Simulation summary

- NiCoRu<sub>2</sub>Si<sub>4</sub> [Cmmm]: TPSS calculated band gap 0.00 eV
- Sn<sub>2</sub>CdPb<sub>5</sub>Te<sub>8</sub> [Cm]: HSE calculated band gap 0.84 eV
- CaBiSe2Br [C2/m], on the lattice of CaBiS2Br: HSE calculated band gap 2.46 eV
- Co<sub>2</sub>Ta [Fd-3m], (001) plane strained biaxially by -0.75%: GGA-PBEsol calculated band gap 0.00 eV
- Sb<sub>4</sub>N<sub>6</sub>O [Pnnm]: TASK calculated band gap 2.17 eV
- C<sub>14</sub>H<sub>14</sub>N<sub>4</sub>O<sub>4</sub> [P-1], at 1 GPa: HSE06+D3 calculated band gap 3.12 eV
- BiScPb<sub>2</sub>O<sub>6</sub> [R-3]: r²SCAN calculated band gap 1.81 eV
- carbon dioxide-III: r2SCAN+D4 calculated band gap 7.29 eV
- RuPdBaGe<sub>2</sub> [I-4m2]: GGA-PBEsol calculated band gap 0.00 eV
- CdTl<sub>2</sub>ZnF<sub>6</sub> [P4/mmm], at 3 GPa: B1WC calculated band gap 4.81 eV
- HfTa2Te6 [C2/m], at 3 GPa: rev-vdW-DF2 calculated band gap 0.00 eV
- C6H16Cu2N2O12 [P-1], at 0.5 GPa: rev-vdW-DF2 calculated band gap 0.45 eV
- TiHfGe<sub>2</sub>O<sub>8</sub> [C2/m], lattice fixed to that of HfSnGe<sub>2</sub>O<sub>8</sub>: HSE calculated band gap 2.94 eV
- white tin (tin), +2.4% strain along [001], no Poisson relaxation: PBEsol+D3 calculated band gap 0.00 eV [lab value: unstrained Sn (I41/amd): band gap = 0 eV (a metal, no gap)]
- Fe<sub>2</sub>Co [Cmcm]: PBEsol+DMFT calculated band gap 0.00 eV
- Zn<sub>2</sub>Cu<sub>4</sub>SiGeSe<sub>6</sub>Te<sub>2</sub> [Pm]: HSE calculated band gap 0.89 eV
- β-O [R-3m]: OFR2 calculated band gap 1.68 eV
- AgRhMg<sub>5</sub> [P4/mmm]: HSE12s calculated band gap 0.00 eV
- VCo3 [P63/mmc], -1% biaxial strain in the (10-10) plane: HSE calculated band gap 0.00 eV
- Cu<sub>4</sub>Si<sub>2</sub>TeSe<sub>5</sub> [Cm]: r²SCAN calculated band gap 0.17 eV
- CrMo<sub>2</sub>WC<sub>4</sub> [Imm2], ordered Imm2 structure with 67% unlike-atom pairs: r²SCAN calculated band gap 0.00 eV
- Sc5Co4Pb [P4/mmm]: vdW-DF-cx calculated band gap 0.00 eV
- Y3As2Bi [P-3m1], P3m1 order with 33% unlike pairs: HSE calculated band gap 0.00 eV
- Cu4ZrSnO6 [Cm]: GW (G0W0@r2SCAN) calculated band gap 0.62 eV
- AuNi<sub>5</sub> [P4/mmm]: MS0 calculated band gap 0.00 eV
- CoTaBaO<sub>6</sub> [P312], 120° spiral magnetic order: GGA-PBEsol calculated band gap 0.00 eV
- In<sub>3</sub>Ga<sub>3</sub>As<sub>4</sub>Sb<sub>2</sub> [P3m1]: SCAN calculated band gap 0.00 eV
- OsAc<sub>2</sub>KSe<sub>6</sub> [Fm-3m]: HSE calculated band gap 0.00 eV
- CdLi<sub>2</sub>SiSe<sub>4</sub> [Pmn2<sub>1</sub>]: GW (G0W0@HSE06) calculated band gap 3.68 eV
- Zn<sub>2</sub>PbSe<sub>2</sub>Te [P3m1]: GGA-PBEsol calculated band gap 0.28 eV
- NbTaSnTe<sub>6</sub> [Cm]: HSE calculated band gap 0.00 eV
- CsIBr<sub>2</sub> (cesium dibromoiodide) [P6<sub>3</sub>/mmc]: WC calculated band gap 1.93 eV